Calculated properties

amorphous InGaZnO4 of low density (4.75 g/cm³), O atom (of a hydroxyl; neighbours Ga at 1.89 Å (which has 4 O), In at 2.17 Å (5 O); H at 0.977 Å; 0.98 Å from the defect) at interstitial H (charge +1; as a hydroxyl; nearest metals Ga at 2.5 Å, Ga at 2.7 Å, In at 2.8 Å, Ga at 3.3 Å and Ga at 3.9 Å), 1 eV broadening, energy scale calibrated to ZnO's measured peak by r²SCAN with a full core hole (remark: such values missed their lab check; a learned potential made the glass; includes a lasting rearrangement of the glass) => onset energy of the oxygen K-edge NEXAFS spectrum at the 0.25 Mb level 533.33 eV, centroid energy of the O K-edge absorption spectrum between 528 and 548 eV 539.51 eV, O K-edge XAS peak position (1st of 3 peaks) 536.8 eV, photon energy of O K-edge absorption peak 2 of 3 539.0 eV, energy of the 3rd of 3 peaks in the O K-edge XAS spectrum 546.6 eV
amorphous indium gallium zinc oxide with an atomic ratio of In:Ga:Zn = 1:4:1, O atom (neighbours Ga at 1.83 Å (which has 4 O), Ga at 1.99 Å (5 O), Zn at 2.09 Å (4 O); 3.23 Å from the defect) at an O vacancy (charge 0; the missing O was bonded to 2 Ga and 1 Zn; nearest metals Zn at 1.3 Å, Ga at 1.5 Å, Ga at 2.9 Å, Ga at 3.2 Å and Ga at 3.3 Å), 1 eV broadening, energy scale calibrated to ZnO's measured peak by r²SCAN with a full core hole (remark: such values missed their lab check; a learned potential made the glass) => onset energy of the oxygen K-edge NEXAFS spectrum at the 0.25 Mb level 531.77 eV, centroid energy of the O K-edge absorption spectrum between 528 and 548 eV 538.50 eV, O K-edge XAS peak position (1st of 3 peaks) 534.0 eV, photon energy of O K-edge absorption peak 2 of 3 539.1 eV, energy of the 3rd of 3 peaks in the O K-edge XAS spectrum 544.2 eV
gallium zinc oxide (amorphous, 1 Ga per 2 Zn), O atom (neighbours Zn at 1.90 Å (which has 4 O), Zn at 1.98 Å (4 O), Zn at 1.98 Å (4 O), Zn at 2.03 Å (4 O)), defect-free, quenched sample 4, 1 eV broadening, energy scale calibrated to ZnO's measured peak by r²SCAN with a full core hole (remark: such values missed their lab check; a learned potential made the glass) => onset energy of the oxygen K-edge NEXAFS spectrum at the 0.25 Mb level 532.28 eV, centroid energy of the O K-edge absorption spectrum between 528 and 548 eV 538.49 eV, O K-edge XAS peak position (1st of 3 peaks) 535.0 eV, photon energy of O K-edge absorption peak 2 of 3 542.6 eV, energy of the 3rd of 3 peaks in the O K-edge XAS spectrum 545.6 eV
amorphous In-Ga-Zn oxide (In:Ga:Zn = 3:2:1), O atom (neighbours Zn at 1.90 Å (which has 4 O), Zn at 1.99 Å (4 O), In at 2.14 Å (6 O), In at 2.42 Å (6 O)), defect-free, quenched sample 7, 1 eV broadening, energy scale calibrated to ZnO's measured peak by LAK with a full core hole on r²SCAN geometries (remark: such values missed their lab check; a learned potential made the glass) => onset energy of the oxygen K-edge NEXAFS spectrum at the 0.25 Mb level 531.51 eV, centroid energy of the O K-edge absorption spectrum between 528 and 548 eV 538.44 eV, O K-edge XAS peak position (1st of 3 peaks) 533.8 eV, photon energy of O K-edge absorption peak 2 of 3 537.4 eV, energy of the 3rd of 3 peaks in the O K-edge XAS spectrum 542.5 eV
amorphous Ga2O3, O atom (neighbours Ga at 1.79 Å (which has 4 O), Ga at 1.87 Å (5 O), Ga at 1.99 Å (6 O)), defect-free, quenched sample 6, 1 eV broadening, energy scale calibrated to ZnO's measured peak by LAK with a full core hole on r²SCAN geometries (remark: such values missed their lab check; a learned potential made the glass) => onset energy of the oxygen K-edge NEXAFS spectrum at the 0.25 Mb level 532.77 eV, centroid energy of the O K-edge absorption spectrum between 528 and 548 eV 539.05 eV, O K-edge XAS peak position (1st of 2 peaks) 534.5 eV, photon energy of O K-edge absorption peak 2 of 2 539.9 eV
indium gallium oxide (amorphous, 2 In per 1 Ga), O atom (neighbours Ga at 1.89 Å (which has 5 O), Ga at 1.90 Å (4 O), In at 2.18 Å (5 O)), defect-free, quenched sample 1, 1 eV broadening, energy scale calibrated to ZnO's measured peak by r²SCAN with a full core hole (remark: such values missed their lab check; a learned potential made the glass) => onset energy of the oxygen K-edge NEXAFS spectrum at the 0.25 Mb level 532.10 eV, centroid energy of the O K-edge absorption spectrum between 528 and 548 eV 538.62 eV, O K-edge XAS peak position (1st of 3 peaks) 534.2 eV, photon energy of O K-edge absorption peak 2 of 3 538.2 eV, energy of the 3rd of 3 peaks in the O K-edge XAS spectrum 546.2 eV
indium zinc oxide (amorphous, 2 In per 1 Zn), O atom (neighbours Zn at 1.96 Å (which has 4 O), In at 2.16 Å (5 O), In at 2.31 Å (5 O), In at 2.38 Å (6 O); 2.37 Å from the defect) at an O vacancy (charge +2; the missing O was bonded to 4 In; nearest metals In at 2.0 Å, In at 2.1 Å, In at 2.3 Å, In at 2.6 Å and In at 3.4 Å), 1 eV broadening, energy scale calibrated to ZnO's measured peak by LAK with a full core hole on r²SCAN geometries (remark: such values missed their lab check; a learned potential made the glass) => onset energy of the oxygen K-edge NEXAFS spectrum at the 0.25 Mb level 531.00 eV, centroid energy of the O K-edge absorption spectrum between 528 and 548 eV 537.99 eV, O K-edge XAS peak position (1st of 3 peaks) 533.7 eV, photon energy of O K-edge absorption peak 2 of 3 537.7 eV, energy of the 3rd of 3 peaks in the O K-edge XAS spectrum 544.0 eV
indium zinc oxide (amorphous, 1 In per 3 Zn), O atom (of a hydroxyl; neighbours Zn at 2.01 Å (which has 4 O), In at 2.10 Å (5 O), In at 2.54 Å (6 O); H at 0.997 Å; 1.0 Å from the defect) at interstitial H (charge +1; as a hydroxyl; nearest metals Zn at 2.3 Å, Zn at 2.5 Å, In at 2.8 Å, In at 2.8 Å and In at 3.0 Å), 1 eV broadening, energy scale calibrated to ZnO's measured peak by r²SCAN with a full core hole (remark: such values missed their lab check; a learned potential made the glass; includes a lasting rearrangement of the glass) => onset energy of the oxygen K-edge NEXAFS spectrum at the 0.25 Mb level 533.17 eV, centroid energy of the O K-edge absorption spectrum between 528 and 548 eV 539.47 eV, O K-edge XAS peak position (1st of 2 peaks) 537.7 eV, photon energy of O K-edge absorption peak 2 of 2 541.7 eV
amorphous indium gallium zinc oxide with an atomic ratio of In:Ga:Zn = 1:1:2, O atom (neighbours Zn at 1.96 Å (which has 4 O), Zn at 2.04 Å (4 O), In at 2.15 Å (6 O), In at 2.15 Å (5 O)), defect-free, quenched sample 6, 1 eV broadening, energy scale calibrated to ZnO's measured peak by LAK with a full core hole on r²SCAN geometries (remark: such values missed their lab check; a learned potential made the glass) => onset energy of the oxygen K-edge NEXAFS spectrum at the 0.25 Mb level 531.51 eV, centroid energy of the O K-edge absorption spectrum between 528 and 548 eV 538.64 eV, O K-edge XAS peak position (1st of 3 peaks) 532.8 eV, photon energy of O K-edge absorption peak 2 of 3 538.1 eV, energy of the 3rd of 3 peaks in the O K-edge XAS spectrum 545.4 eV
amorphous In-Ga-Zn oxide (In:Ga:Zn = 5:1:6), mean spectrum of 8 random O atoms, defect-free, quenched sample 5, 1 eV broadening, energy scale calibrated to ZnO's measured peak by LAK with a full core hole on r²SCAN geometries (remark: such values missed their lab check; a learned potential made the glass) => onset energy of the oxygen K-edge NEXAFS spectrum at the 0.25 Mb level 531.47 eV, centroid energy of the O K-edge absorption spectrum between 528 and 548 eV 538.40 eV, O K-edge XAS peak position (1st of 2 peaks) 533.9 eV, photon energy of O K-edge absorption peak 2 of 2 537.5 eV
gallium zinc oxide (amorphous, 5 Ga per 1 Zn), O atom (neighbours Ga at 1.85 Å (which has 4 O), Ga at 1.86 Å (5 O), Zn at 2.01 Å (5 O)), defect-free, quenched sample 1, rearranged to a lower form, 1 eV broadening, energy scale calibrated to ZnO's measured peak by LAK with a full core hole on r²SCAN geometries (remark: such values missed their lab check; a learned potential made the glass) => onset energy of the oxygen K-edge NEXAFS spectrum at the 0.25 Mb level 532.62 eV, centroid energy of the O K-edge absorption spectrum between 528 and 548 eV 538.68 eV, O K-edge XAS peak position (1st of 3 peaks) 534.4 eV, photon energy of O K-edge absorption peak 2 of 3 538.9 eV, energy of the 3rd of 3 peaks in the O K-edge XAS spectrum 543.3 eV
indium zinc oxide (amorphous, 5 In per 1 Zn), O atom (neighbours Zn at 2.11 Å (which has 5 O), Zn at 2.16 Å (4 O), In at 2.17 Å (5 O), In at 2.18 Å (3 O); 2.62 Å from the defect) at an O vacancy (charge 0; the missing O was bonded to 2 In and 1 Zn; nearest metals In at 1.2 Å, In at 2.1 Å, Zn at 2.2 Å, Zn at 3.1 Å and In at 3.4 Å), 1 eV broadening, energy scale calibrated to ZnO's measured peak by r²SCAN with half a core hole (remark: such values missed their lab check; a learned potential made the glass) => onset energy of the oxygen K-edge NEXAFS spectrum at the 0.25 Mb level 530.83 eV, centroid energy of the O K-edge absorption spectrum between 528 and 548 eV 538.27 eV, O K-edge XAS peak position (1st of 5 peaks) 532.3 eV, photon energy of O K-edge absorption peak 2 of 5 535.1 eV, energy of the 3rd of 5 peaks in the O K-edge XAS spectrum 536.5 eV, O K-edge XAS peak position (4th of 5 peaks) 540.4 eV
amorphous Ga-Zn oxide (Ga:Zn = 1:5), O atom (neighbours Zn at 1.92 Å (which has 4 O), Zn at 1.96 Å (4 O), Zn at 1.96 Å (4 O), Zn at 2.00 Å (4 O)), defect-free, quenched sample 7, 1 eV broadening, energy scale calibrated to ZnO's measured peak by LAK with a full core hole on r²SCAN geometries (remark: such values missed their lab check; a learned potential made the glass) => onset energy of the oxygen K-edge NEXAFS spectrum at the 0.25 Mb level 532.03 eV, centroid energy of the O K-edge absorption spectrum between 528 and 548 eV 538.76 eV, O K-edge XAS peak position (1st of 4 peaks) 534.7 eV, photon energy of O K-edge absorption peak 2 of 4 537.8 eV, energy of the 3rd of 4 peaks in the O K-edge XAS spectrum 542.6 eV, O K-edge XAS peak position (4th of 4 peaks) 544.9 eV